First-principles data

compound	symmetry	functional	remark	result
YCrS₃	Pnma	r2SCAN meta-GGA	-	mh* along the heaviest direction 2.26 m0; separation ΔE between the top valence band and the next lower band at the hole band edge 0.31 eV; minimum CB to CB+1 separation ΔE_min around the CBM 0.37 eV; minimum splitting between the top two valence bands near the VBM 0.04 eV; splitting between the spin-up and spin-down conduction band minima 0.00 eV; magnitude of the exchange splitting of the valence band edge 0.00 eV
potassium plumbate (K₂PbO₃)	Cmc2₁	r2SCAN meta-GGA	or more	mh* along the heaviest direction 50 m0
Ba₂H₂BrF	P3m1	r2SCAN+rVV10	-	mh* along the heaviest direction 28.97 m0; separation ΔE between the top valence band and the next lower band at the hole band edge 2.48 eV; minimum CB to CB+1 separation ΔE_min around the CBM 0.34 eV; minimum splitting between the top two valence bands near the VBM 1.85 eV; mean effective mass m* of the heavier charge carrier 1.30 m0; average effective mass m* of the heavier charge carrier relative to that of the lighter one 1.30
silver tetraiodozincate (Ag₂ZnI₄)	Pmn2₁	r2SCAN+rVV10	-	mh* along the heaviest direction 2.06 m0; separation ΔE between the top valence band and the next lower band at the hole band edge 0.08 eV; minimum CB to CB+1 separation ΔE_min around the CBM 0.73 eV; minimum splitting between the top two valence bands near the VBM 0.00 eV; largest effective mass of either carrier type along any direction 2.06 m0; maximum DOS mass md* of the two carrier types 1.48 m0
HfS3	P21/m	r2SCAN+rVV10	-	mh* along the heaviest direction 4.95 m0; separation ΔE between the top valence band and the next lower band at the hole band edge 0.22 eV; minimum CB to CB+1 separation ΔE_min around the CBM 0.64 eV; minimum splitting between the top two valence bands near the VBM 0.01 eV; splitting between the spin-up and spin-down conduction band minima 0.00 eV; magnitude of the exchange splitting of the valence band edge 0.00 eV
InAsO4	Cmcm	DFT (PBE)	-	mh* along the heaviest direction 4.96 m0; valence-band DOS effective mass 2.35 m0; separation ΔE between the top valence band and the next lower band at the hole band edge 0.48 eV; minimum splitting between the top two valence bands near the VBM 0.23 eV
AgCuTeBr₆	R3	r2SCAN+D4	or more	mh* along the heaviest direction 50 m0
rock salt yttrium nitride	Fm-3m	r2SCAN+rVV10	-	mh* along the heaviest direction 0.50 m0; separation ΔE between the top valence band and the next lower band at the hole band edge 0.00 eV; minimum CB to CB+1 separation ΔE_min around the CBM 5.00 eV; minimum splitting between the top two valence bands near the VBM 0.00 eV; limited conduction-band density-of-states mass 0.63 m0
matlockite-type lead fluorobromide	-	r2SCAN meta-GGA	-	mh* along the heaviest direction 1.10 m0; separation ΔE between the top valence band and the next lower band at the hole band edge 0.76 eV; minimum CB to CB+1 separation ΔE_min around the CBM 1.59 eV; minimum splitting between the top two valence bands near the VBM 0.50 eV; mean m* of the heavier charge carrier (r²SCAN) 1.09 m0; electron–hole mass asymmetry at the r²SCAN level (larger mean mass divided by smaller) 2.59
PdZr₂Se₄	Pm	r2SCAN meta-GGA	-	mh* along the heaviest direction 2.11 m0; valence-band DOS effective mass 0.66 m0; separation ΔE between the top valence band and the next lower band at the hole band edge 0.18 eV; minimum splitting between the top two valence bands near the VBM 0.17 eV
SnI2	C2/m	r2SCAN+rVV10	-	mh* along the heaviest direction 0.959 m0; separation ΔE between the top valence band and the next lower band at the hole band edge 0.75 eV; limited conduction-band density-of-states mass 0.45 m0
GaGeSe	P-3m1	r2SCAN+rVV10	-	mh* along the heaviest direction 7.28 m0; separation ΔE between the top valence band and the next lower band at the hole band edge 0.00 eV; minimum CB to CB+1 separation ΔE_min around the CBM 1.06 eV; minimum splitting between the top two valence bands near the VBM 0.00 eV; splitting between the spin-up and spin-down conduction band minima 0.00 eV; magnitude of the exchange splitting of the valence band edge 0.00 eV
yellow-phase cesium tin iodide	-	r2SCAN+rVV10	-	mh* along the heaviest direction 1.21 m0; separation ΔE between the top valence band and the next lower band at the hole band edge 0.23 eV; minimum CB to CB+1 separation ΔE_min around the CBM 0.00 eV; minimum splitting between the top two valence bands near the VBM 0.00 eV; splitting between the spin-up and spin-down conduction band minima 0.00 eV; magnitude of the exchange splitting of the valence band edge 0.00 eV
LiPbSeBr	P4/nmm	r2SCAN meta-GGA	or more	mh* along the heaviest direction 50 m0
β-lithium gallate	-	r2SCAN meta-GGA	-	mh* along the heaviest direction 4.25 m0; separation ΔE between the top valence band and the next lower band at the hole band edge 0.09 eV; minimum CB to CB+1 separation ΔE_min around the CBM 3.13 eV; minimum splitting between the top two valence bands near the VBM 0.01 eV
Li₆SrCa₂O₆	R-3	r2SCAN meta-GGA	-	mh* along the heaviest direction 2.96 m0; separation ΔE between the top valence band and the next lower band at the hole band edge 0.00 eV; minimum CB to CB+1 separation ΔE_min around the CBM 0.76 eV; minimum splitting between the top two valence bands near the VBM 0.00 eV
SrCoO₂	Fmmm	r2SCAN meta-GGA	or more	mh* along the heaviest direction 50 m0
Ba₄CdZnAs₄	I222	r2SCAN+rVV10	-	mh* along the heaviest direction 1.46 m0; separation ΔE between the top valence band and the next lower band at the hole band edge 0.05 eV; minimum CB to CB+1 separation ΔE_min around the CBM 0.07 eV; minimum splitting between the top two valence bands near the VBM 0.00 eV; mean effective mass m* of the heavier charge carrier 0.67 m0; e–h directional contrast 2.1
stishovite (silica)	-	r2SCAN meta-GGA	-	mh* along the heaviest direction 1.83 m0; minimum direct VB1–VB2 splitting near the VBM 0.88 eV; minimum CB to CB+1 separation ΔE_min around the CBM 1.11 eV
KLaSiSe₄	P2₁	r2SCAN+rVV10	-	mh* along the heaviest direction 24.24 m0; separation ΔE between the top valence band and the next lower band at the hole band edge 0.35 eV; minimum CB to CB+1 separation ΔE_min around the CBM 0.30 eV; minimum splitting between the top two valence bands near the VBM 0.15 eV
MgAl₂Ge₂O₈	Cmce	r2SCAN meta-GGA	-	mh* along the heaviest direction 19.54 m0; separation ΔE between the top valence band and the next lower band at the hole band edge 0.18 eV; minimum CB to CB+1 separation ΔE_min around the CBM 2.21 eV; minimum splitting between the top two valence bands near the VBM 0.00 eV; splitting between the spin-up and spin-down conduction band minima 0.00 eV; magnitude of the exchange splitting of the valence band edge 0.00 eV
Sr2BiTaO6	Cmc21	r2SCAN meta-GGA	-	mh* along the heaviest direction 22.6 m0; separation ΔE between the top valence band and the next lower band at the hole band edge 0.67 eV; minimum CB to CB+1 separation ΔE_min around the CBM 0.62 eV; minimum splitting between the top two valence bands near the VBM 0.57 eV; splitting between the spin-up and spin-down conduction band minima 0.00 eV; magnitude of the exchange splitting of the valence band edge 0.00 eV
In₂Se₂S	R3m	r2SCAN meta-GGA	-	mh* along the heaviest direction 7.47 m0; valence-band DOS effective mass 5.03 m0; separation ΔE between the top valence band and the next lower band at the hole band edge 0.28 eV; minimum splitting between the top two valence bands near the VBM 0.00 eV
Hf5Se2S13	P21/m	a calculation of effective masses (r2SCAN on HSE06+D3's structure, without spin-orbit coupling)	-	mh* along the heaviest direction 3.30 m0; separation ΔE between the top valence band and the next lower band at the hole band edge 0.21 eV; minimum CB to CB+1 separation ΔE_min around the CBM 0.00 eV; minimum splitting between the top two valence bands near the VBM 0.03 eV; splitting between the spin-up and spin-down conduction band minima 0.00 eV; magnitude of the exchange splitting of the valence band edge 0.00 eV